DFT results

1. α-gallium mononitride, complex formed by an In-for-Ga substitution and the Ga vacancy, charge -1, spin 1, about Cs symmetry, nucleus: Ga with 4 N at 1.92 to 1.95 Å, 1.93 Å from the atom with the most spin, mean of 2 alike: DFT-HSE06 (remark: the isotropic part lacks core polarization) principal value of A(⁶⁹Ga) closest to zero -44.8 MHz, ⁶⁹Ga A-tensor eigenvalue of intermediate magnitude -49.3 MHz, ⁶⁹Ga A-tensor eigenvalue of largest magnitude -50.8 MHz
2. β-Ga2O3 [C2/m], Ca on Ga's site next to Fe on Ga's site, charge -1, spin 5/2, on the Ga site with 6 O at a mean 2.00 Å and the Ga site with 6 O at a mean 2.00 Å, about C1 symmetry, nucleus: Ga with 4 O at 1.80 to 1.86 Å, 3.33 Å from the atom with the most spin: DFT-HSE06 (remark: the isotropic part lacks core polarization) principal value of A(⁶⁹Ga) closest to zero 11.1 MHz, ⁶⁹Ga A-tensor eigenvalue of intermediate magnitude 11.7 MHz, ⁶⁹Ga A-tensor eigenvalue of largest magnitude 14.9 MHz